First-principles data

Compound  Symmetry  System  Theory  Remark  Result  observed
Al2Fe25  R-3m  far pair  r2SCAN  -  density of electronic states g(E) within roughly 0.4 eV on either side of the Fermi level 0.774 states/eV per atom; spin polarization near the Fermi level -67.26 %; total magnetic moment per cell 68.37 μB; max. atomic spin moment ms 2.907 μB  -
Fe2 Mn1 Ni12 Pt1  I4/mmm, tetragonal  neutral manganese on the nickel site (next to 4 Fe and 8 Ni), 32-atom supercell, referenced to the pure elements  PBEsol  -  E_form 0.5 eV  -
ordered Ge0.75Si0.25  P2_1/m, monoclinic  neutral germanium on the silicon site, Ge-rich case, periodic cell with 32 atoms  vdW-DF-cx  doubtful: it includes the strain energy of another functional's geometry  E_form 0.2 eV  -
Na3InCl6  R3  Mg substituting for Na (site 3 of 3), 1 in 9  DD-RSH-CAM  -  calculated largest energy gap near the Fermi level 3.185 eV; calculated energy gap between occupied and unoccupied states 2.817 eV; total magnetic moment per cell 1 μB; max. atomic spin moment ms 0.504 μB  -
Zr5Ru  P4/mmm  (110) surface, 9.2 Å film  EV93  -  density of electronic states g(E) within roughly 0.2 eV on either side of the Fermi level 1.199 states/eV per atom  -
Pt3Si  Pnma  -  r2SCAN  -  lattice parameter along the a axis 5.654 Å; cell length b 7.569 Å; lattice parameter c 5.550 Å; density 17.15 g/cm^3; avg. NN distance rNN 2.367 Å; minimum atomic pair distance r_min 2.352 Å  density = 17.19 g/cm³ (β, CFe3 type)
CsRbIn2O2  Cm  (010) surface, 5.3 Å film  PBEsol  doubtful: the cells may differ in a second way, such as a distortion that only some of them made, so their differences needn't come from the stated change  EA 2.3 eV  -
Y5Sc3P8  R-3m  -  LDA  doubtful: it includes the strain energy of another functional's geometry  ΔHf -1.6 eV/atom  -
Al1 N1 O2 Zn2(100)  Cmc2_1, orthorhombic  film 14.2 angstroms in thickness  N12-SX  -  calculated electronic band gap 3.6 eV  -
Co12 P7 Sc2  P-6, hexagonal  neutral scandium vacancy defect (18-fold site), calculated in a cell of 42 atoms  r2SCAN  doubtful: the average over energy may be far from the value at the Fermi level itself, and can even change the other way  density of electronic states g(E) within roughly 0.4 eV on either side of the Fermi level 0.494 states/eV per atom; spin polarization near the Fermi level 8.89 %  -
Ba1 La2 O6 Ru1  R-3, rhombohedral  -  vdW-DF2  -  calculated largest energy gap near the Fermi level 1.452 eV; calculated energy gap between occupied and unoccupied states 0.263 eV  -
Hf1 O4 V1  C2/m, monoclinic  -  PBEsol  -  ΘD (elastic) 406.9 K  -
Ba4 F10 Sn1  I4/m, tetragonal  -  PBEsol  -  min. optical phonon freq. at Γ (imag. as negative) -52.29 cm⁻¹  -
Cu1 Ir3 La4  Pmm2, orthorhombic  neutral iridium vacancy defect (site 2 of 3), calculated in a cell of 32 atoms  HSE06  -  density of electronic states g(E) within roughly 0.4 eV on either side of the Fermi level 0.534 states/eV per atom  -
Ag3 La4 Sn1  I4/mmm, tetragonal  tin-site indium, substituted fraction x = 1/4  r2SCAN  -  substitutional energy 0.6 eV  -
Mo3 Nb2 S7 Se3  -  neutral niobium on the selenium site (site 2 of 3) in a sheet, 30-atom supercell, referenced to the pure elements  r2SCAN+D3(BJ)  -  E_form 3.2 eV  -
Ga3 Rh1 Y2  -  (10-10)-cut slab, around 14 Å in thickness, indices relative to the ordered structure's axes, outermost Ga exchanged for Pb  HSE06  -  calculated electronic band gap 0.0 eV  -
Bi1 P1 Sc2(11-20)  P6_3/mmc, hexagonal  film 7.6 angstroms in thickness  HSEsol+SOC  -  calculated electronic band gap 0.0 eV  -
Mo1 Ta3  P2_1/m, monoclinic  -  PBEsol  -  volume 17 Å³/atom  -
gallium(II) sulfide  R-3m, rhombohedral  gallium-site zirconium, substituted fraction x = 1/14  r2SCAN+D3(BJ)  -  total magnetic moment per cell 1 μB; max. atomic spin moment ms 0.454 μB  -
MgZnSe2  Cm  Al substituting for Zn (site 1 of 4), 1 in 8  r2SCAN+D3(BJ)  doubtful  substitutional energy 1.2 eV  -
Cs1 O6 Te2  Fd-3m, cubic  neutral nitrogen interstitial, calculated in a cell of 36 atoms  r2SCAN  -  largest atomic shift in the host crystal 1.609 Å  -
Al3 Cu2 Ti5  P-1, triclinic  neutral copper on the titanium site (next to 8 Al and 4 Ti), 30-atom supercell, referenced to the pure elements  PBEsol  -  E_form 0.7 eV  -
Cu2 La4 O1(100)  I4/mmm, tetragonal  film 12.3 angstroms in thickness  PBEsol  -  surface energy γ 0.9 J/m2  -